Calculated properties

Formula; Space group; System; Method; Result
cubic O4SiV2; #227; -; r2SCAN+U; "modulus of elasticity in shear 109 GPa; E 278 GPa"
hexagonal N4PbSiW; #173; -; r2SCAN; magnetic moment 0.0 μB per atom
monoclinic Ga2NaTe3Tl; #12; -; DD-r2SCANH with spin-orbit coupling; DD-r²SCANH direct–fundamental gap difference Eg,dir − Eg 0.09 eV
tetragonal ordered Ga0.2Al0.8As; #82; (310)-oriented surface; r2SCAN; specific surface energy 1.0 J/m^2